Task: estimate the r²SCAN+rVV10//rev-vdW-DF2 result for the dissociation of adsorbed CH3CH2I into adsorbed CH2CH2I and H on Cl-precovered Ru(0001) (5.9 Cl atoms per nm²) (1.02 nm² cell) (remark: the same calculation in rev-vdW-DF2 missed its lab check on clean surfaces' barriers; the barrier may be too high, as the path starts above the reactants' lowest state; the clean surface's value is doubtful).
Answer: transition-state destabilization relative to the clean surface, both energies referenced to the gas (positive = less stable) 1.30 eV

Task: estimate the optB88-vdW//rev-vdW-DF2 result for the reaction CH3OH* → CH2OH* + H* on Ir(211) precovered with 1.6 (MeCp) per nm² (1.82 nm² cell) (remark: the same calculation in rev-vdW-DF2 missed its lab check on clean surfaces' barriers; the clean surface's cell may differ in width).
Answer: transition-state destabilization relative to the clean surface, both energies referenced to the gas (positive = less stable) 0.24 eV